{"compound": "Zn8SeTe7", "space_group": "Cm", "system": "neutral F interstitial, 32-atom cell, from the pure elements", "method": "DFT-HSE06", "remark": "doubtful: it includes the strain energy of another functional's geometry", "energy of formation [eV]": -1.3}
{"compound": "tetragonal Pd₅ScS", "space_group": "P4/mmm, tetragonal", "system": "neutral Sc antisite on the Pd site (Sc_Pd) (12-fold site), 28-atom cell, from the pure elements", "method": "DFT-HSE06", "remark": "doubtful: it includes the strain energy of another functional's geometry", "energy of formation [eV]": 0.4}
{"compound": "monoclinic Sc₄AsSb₂Bi", "space_group": "P2/m, monoclinic", "system": "neutral Bi antisite on the As site (Bi_As), 32-atom cell, from the pure elements", "method": "DFT-HSE06", "remark": "doubtful: it includes the strain energy of another functional's geometry", "energy of formation [eV]": 1.3}
{"compound": "Ba2MgP2", "space_group": "Ibam", "system": "neutral Li interstitial, 30-atom cell, from the pure elements", "method": "DFT-PBEsol", "energy of formation [eV]": 0.3}
{"compound": "Pd3NiSb8", "space_group": "R-3", "system": "neutral C interstitial, 24-atom cell, from the pure elements", "method": "rev-vdW-DF2", "remark": "doubtful: it includes the strain energy of another functional's geometry", "energy of formation [eV]": 3.5}
{"compound": "orthorhombic ordered Ta₀.₃₇₅Nb₀.₆₂₅P", "space_group": "Amm2, orthorhombic", "system": "neutral P vacancy (V_P) (site 3 of 6), 32-atom cell, from the pure elements", "method": "PET-OMat-S (machine-learned potential)", "energy of formation [eV]": 4.0}
{"compound": "trigonal Sn₂ZrO₆", "space_group": "P3̄1m, trigonal", "system": "neutral Sn vacancy (V_Sn), 27-atom cell, from the pure elements", "method": "DFT (LDA)", "remark": "doubtful: it includes the strain energy of another functional's geometry", "energy of formation [eV]": 11.1}
{"compound": "monoclinic CoCNO₂H₅Cl₂", "space_group": "C2/c, monoclinic", "system": "neutral O vacancy (V_O), 48-atom cell, from the pure elements", "method": "DFT-HSE06", "remark": "doubtful: it includes the strain energy of another functional's geometry", "energy of formation [eV]": 4.8}
{"compound": "monoclinic NiTi₅Zr₂Si₈", "space_group": "Pm, monoclinic", "system": "neutral Si vacancy (V_Si) (site 3 of 8), 32-atom cell, from the pure elements", "method": "DFT-HSE06", "remark": "doubtful: it includes the strain energy of another functional's geometry", "energy of formation [eV]": 1.8}
{"compound": "tetragonal VTi₂CN₂", "space_group": "I4mm, tetragonal", "system": "neutral N vacancy (Vac_N) (next to 5 Ti and 1 V), 30-atom cell, from the pure elements", "method": "vdW-DF-cx", "remark": "doubtful: it includes the strain energy of another functional's geometry", "energy of formation [eV]": 3.2}
{"compound": "trigonal Sc₂YN₃", "space_group": "P3̄m1, trigonal", "system": "neutral N vacancy (V_N) (next to 6 Sc), 24-atom cell, from the pure elements", "method": "DFT-PBEsol", "energy of formation [eV]": 3.6}
{"compound": "orthorhombic Sc₅Ge₂Te₂", "space_group": "Cmce, orthorhombic", "system": "neutral Sc vacancy (V_Sc) (14-fold site), 36-atom cell, from the pure elements", "method": "DFT (LDA)", "remark": "doubtful: it includes the strain energy of another functional's geometry", "energy of formation [eV]": 2.0}
{"compound": "Ca6NiAs2", "space_group": "P-62m", "system": "neutral Ca vacancy (11-fold site), 27-atom cell, from the pure elements", "method": "DFT-PBEsol", "energy of formation [eV]": 1.3}
{"compound": "triclinic In₃AsSb₂", "space_group": "P1, triclinic", "system": "neutral Sb antisite on the In site (Sb_In) (next to 3 As, 2 In and 1 Sb), 36-atom cell, from the pure elements", "method": "DFT-r2SCAN", "remark": "doubtful: it includes the strain energy of another functional's geometry", "energy of formation [eV]": 0.5}
{"compound": "triclinic TiZr₂GeO₈", "space_group": "P1, triclinic", "system": "neutral Zr vacancy (V_Zr) (site 1 of 2), 36-atom cell, from the pure elements", "method": "DFT-PBEsol", "energy of formation [eV]": 15.5}
{"compound": "rhombohedral Ba₂PI", "space_group": "R3̄m, rhombohedral", "system": "neutral P vacancy (V_P), 28-atom cell, from the pure elements", "method": "DFT-r2SCAN", "remark": "doubtful", "energy of formation [eV]": 3.7}
{"compound": "triclinic VS₂N₃Br₂", "space_group": "P1̄, triclinic", "system": "neutral N vacancy (Vac_N) (site 1 of 3), 32-atom cell, from the pure elements", "method": "r2SCAN+D3(BJ)", "energy of formation [eV]": -0.4}
{"compound": "monoclinic Al₂O₃ (alumina)", "space_group": "Cm, monoclinic", "system": "neutral Al vacancy (V_Al), 30-atom cell, O-rich", "method": "LAK", "remark": "doubtful: it includes the strain energy of another functional's geometry", "energy of formation [eV]": 5.4}
{"compound": "trigonal VHf₂S₄Se₂", "space_group": "P3̄m1, trigonal", "system": "neutral Hf antisite on the vanadium site (Hf_V), 36-atom cell, from the pure elements", "method": "HSE06+D3(BJ)", "remark": "doubtful: it includes the strain energy of another functional's geometry", "energy of formation [eV]": -2.4}
{"compound": "orthorhombic ordered In₀.₅Al₀.₅P", "space_group": "Pmm2, orthorhombic", "system": "neutral In vacancy (V_In) (site 3 of 3), 24-atom cell, from the pure elements", "method": "DFT-r2SCAN", "remark": "doubtful: it includes the strain energy of another functional's geometry", "energy of formation [eV]": 4.7}
{"compound": "trigonal ordered Hf₀.₂₅Zr₀.₇₅Zn₂", "space_group": "P3m1, trigonal", "system": "neutral Zr antisite on the Zn site (Zr_Zn) (site 1 of 4), 36-atom cell, from the pure elements", "method": "DFT-PBEsol", "energy of formation [eV]": 0.6}
{"compound": "monoclinic Hg₂Cd₄Se₅Te", "space_group": "Cm, monoclinic", "system": "neutral Cd vacancy (V_Cd) (site 2 of 4), 36-atom cell, from the pure elements", "method": "DFT-HSE06", "remark": "doubtful: it includes the strain energy of another functional's geometry", "energy of formation [eV]": 4.0}
{"compound": "La2ScPt4Ga3", "space_group": "P-4m2", "system": "neutral Sc-on-Pt antisite (site 2 of 3), 30-atom cell, from the pure elements", "method": "BEEF-vdW", "remark": "doubtful: it includes the strain energy of another functional's geometry", "energy of formation [eV]": 0.9}
{"compound": "monoclinic Pd₅Pt", "space_group": "C2/m, monoclinic", "system": "neutral N interstitial (Nᵢ), 36-atom cell, Pt-rich", "method": "DFT-r2SCAN", "energy of formation [eV]": 1.4}